D019 Mg3Y [P63/mmc], neutral H interstitial, 24-atom cell / HSEsol / electronic DOS in a window of about ±0.4 eV centered on the Fermi energy: 0.563 states/eV per atom
Bi3 In3 S1 Se7 [R3m, No. 160] / PET-OMAD-S (machine-learned potential) / S-wave velocity of the polycrystalline material: 1.318 km s⁻¹ / Debye temperature from elastic wave velocities: 143.8 K
O1 Zr2 [P312, No. 149] / GGA-PBEsol / electronic DOS in a window of about ±0.4 eV centered on the Fermi energy: 0.459 states/eV per atom
Zr3MoSi2 [Pmc21], neutral Si vacancy (9-fold site), 24-atom cell / HSE / electronic DOS in a window of about ±0.4 eV centered on the Fermi energy: 0.610 states/eV per atom
F3 Ge1 K1(010) surface [P2₁/m, No. 11], thickness t = 11.2 Å / HSE / ⟨dNN⟩: 2.008 Å / film thickness (nucleus to nucleus): 10.53 Å / shortest interatomic distance: 1.829 Å
TaW3S7Te [P1], neutral S vacancy (site 4 of 7), 24-atom cell / DFT-LDA / electronic DOS in a window of about ±0.4 eV centered on the Fermi energy: 0.200 states/eV per atom
Ge1 Hg1 Se1(100) surface [Pmn2₁, No. 31], thickness t = 11.6 Å / HISS / calculated bandgap energy: 0.53 eV
Ba2Nb5O9 [P4/mmm], La substituting for Ba, 1 in 4 / r²SCAN / electronic DOS in a window of about ±0.4 eV centered on the Fermi energy: 0.233 states/eV per atom